First-principles data

monoclinic AuLa6Te5 (C2/m) | r2SCAN+rVV10 | elastic stiffness constant C11 94.2 GPa | elastic stiffness constant C12 31.6 GPa | elastic stiffness constant C13 47.9 GPa | elastic stiffness constant C22 95.0 GPa | elastic stiffness constant C23 46.7 GPa | elastic stiffness constant C33 77.9 GPa
Mg3(AsO4)2 (I-4) | r2SCAN shifted to the HSE06 gap | photon energy hν at the 1 per micron onset of direct absorption 5.81 eV | theoretical absorption onset relative to the band gap 0.37 eV | photon energy hν at the 10 per micron onset of direct absorption 6.50 eV | absorption coefficient at 589 nm from direct transitions 0.00 per μm | theoretical maximum power conversion efficiency of a 0.5 μm thick solar cell from direct absorption 0.0 %
C9H16N2O6 (Cc) | r2SCAN+rVV10 shifted to the HSE06 gap | n∞ 1.59 | electronic part of the relative permittivity (εel) 2.54 | optical constant n at 589 nm 1.61 | birefringence in the long-wavelength limit 0.083 | 589 nm birefringence 0.088 | Vd 65
orthorhombic HfBiLiS4 (Imma) | r²SCAN | Li–S nearest-neighbor distance 2.45 Å | Hf–S nearest-neighbor distance 2.54 Å | Bi–S nearest-neighbor distance 2.78 Å
tetragonal VTiSi (I4/mmm) | r²SCAN | modulus of rigidity (G) 57.6 GPa | Young's modulus 155 GPa | ν 0.35 | mass per unit volume 4.88 g/cc | bulk modulus (K) 167 GPa | elastic anisotropy (universal index) 23
tetragonal AlAuZr6 (P4/mmm) | r²SCAN | B0 109 GPa
rhombohedral ZnPt8Y3 (R3m) | r²SCAN | DOS at the Fermi level 0.48 per eV per atom
tetragonal Cu2MgSc2 (P4/mbm) | r²SCAN | minimum Cu–Cu interatomic distance 2.64 Å | Sc–Cu nearest-neighbor distance 2.73 Å | Mg–Cu nearest-neighbor distance 2.91 Å
tetragonal Y5Sb4P (I4/mmm) | r2SCAN+rVV10 | perceptual lightness L* 68 | CIE a* -1 | CIE 1976 b* coordinate 0.00 | C* (CIELAB color) 1
Ag3SiF7 (Cm) | r²SCAN | Ag 4d electron count per atom (filled states) 9.9 | barycentre of the filled part of the Ag 4d band referenced to the valence band edge Ev -1.20 eV | Si 3p electron count per atom (filled states) 0.6 | barycentre of the filled part of the Si 3p band referenced to the valence band edge Ev -6.67 eV | F 2p electron count per atom (filled states) 5.7 | barycentre of the filled part of the F 2p band referenced to the valence band edge Ev -4.41 eV
cubic Al16Ni7Mg6 (Fm-3m) | r²SCAN | ε″ (interband, 0.5 eV) 66 | ε″ (interband, 0.75 eV) 38 | ε″ (interband, 1 eV) 45 | ε″ (interband, 1.25 eV) 46 | ε″ (interband, 1.5 eV) 47 | ε″ (interband, 2 eV) 28
Ag4Zn7Al (Cm) | r²SCAN (remark: metallic, and in good metals electrons carry most of the heat) | Pugh's ductility index (B/G) 3.18 | longitudinal acoustic velocity 4.09 km/s | transverse sound velocity 1.93 km/s | average speed of sound 2.17 km/s | ΘD 258 K | κ_min 0.71 W m⁻¹ K⁻¹
monoclinic MnSiB (P21/m) | r²SCAN | average partial charge on manganese by Bader partitioning 0.27 e | average partial charge on silicon by Bader partitioning 0.32 e | average partial charge on boron by Bader partitioning -0.59 e
monoclinic SrMoO3(HAsO4)·H2O (C2/c) | r²SCAN | electron effective mass along [010] 1.3 mₑ | effective mass mn* for electrons 6° away from the a axis 1.9 mₑ | electron effective mass at 6° from the normal to the ab plane 2.6 mₑ
Ba8P5Se (I-4) | r2SCAN+rVV10 | magnetization 0.018 T | DOS spin polarization at EF -47 %
monoclinic Fe4As3 (C2/m) | r²SCAN | DOS at the Fermi level 0.58 per eV per atom
MgRhZn4 (Pmma) | r²SCAN | average partial charge on magnesium by Bader partitioning 1.56 e | average partial charge on rhodium by Bader partitioning -0.92 e | average partial charge on zinc by Bader partitioning -0.16 e
monoclinic Rh3Sr2As2 (C2/m) | r²SCAN | perceptual lightness L* 73 | CIE a* 1 | CIE 1976 b* coordinate 2 | C* (CIELAB color) 3
monoclinic TlN2H6Cl (C2/c) | r2SCAN+rVV10 | effective mass of electrons 1.70 mₑ
monoclinic Sr5BaTe6 (C2/m) | r2SCAN+rVV10 | m*_DOS (electrons) 0.92 mₑ | effective density of states for electrons at T = 300 K 2.2e+19 cm⁻³ | energy separation between the two lowest conduction bands 0.42 eV | effective hole mass 0.67 mₑ | hole density-of-states effective mass 1.3 mₑ | valence-band effective DOS at 300 K 3.6e+19 cm⁻³
tetragonal PdScLa (P4/nmm) | r²SCAN | ε″ (interband, 3 eV) 11 | ε″ (interband, 5 eV) 7.0
Cs3LiU2Te6 (C2/m) | r2SCAN+rVV10 | m(U) 2.23 μB
Ca6N3HI2 (P-3m1) | r²SCAN | m*_DOS (electrons) 2.3 mₑ | effective density of states for electrons at T = 300 K 9e+19 cm⁻³ | energy separation between the two lowest conduction bands 0.13 eV | effective hole mass 2.8 mₑ | hole density-of-states effective mass 3.6 mₑ | valence-band effective DOS at 300 K 1.7e+20 cm⁻³
orthorhombic InK3F4 (Pmn21) | HSE06 | theoretical smallest valence-to-conduction band separation at the same k-point 4.47 eV | theoretical fundamental gap including spin–orbit effects 4.15 eV